According to DFT-PBEsol, Au2AlAsS4 (P1) has a theoretical density of 5.609 g/cm3, a mean nearest-neighbour distance of 2.274 Å, an a-axis length of 4.772 Å, a b-axis length of 6.445 Å, a c of 6.565 Å and a mean Au–neighbor distance (4 nearest neighbors) of 2.667 Å.
According to DFT (r2SCAN), TiVW2 (Cmmm) has a theoretical density of 12.66 g/cm3, a mean nearest-neighbour distance of 2.636 Å, an a-axis length of 3.125 Å, a b-axis length of 4.517 Å, a c of 8.666 Å and an average Ti-site bond length (14 nearest neighbors) of 2.926 Å.
At the DFT (r2SCAN) level, AlInSb2 (R3m) shows a theoretical density of 4.960 g/cm3, a mean nearest-neighbour distance of 2.725 Å, an a-axis length of 4.498 Å, a c of 44.16 Å and an average Al-site bond length (4 nearest neighbors) of 2.714 Å.
According to DFT (r2SCAN), Nb2Ni (I4/mcm) has a theoretical density of 8.689 g/cm3, a mean nearest-neighbour distance of 2.565 Å, an a-axis length of 6.205 Å, a c of 4.855 Å and a mean Nb–neighbor distance (15 nearest neighbors) of 2.990 Å.